CoAu2(CN)8·8H2O (P-1, No. 2)
functional: r2SCAN+rVV10
elastic constant (C45): -2.8 GPa
elastic constant (C46): -0.2 GPa
elastic constant (C56): -0.1 GPa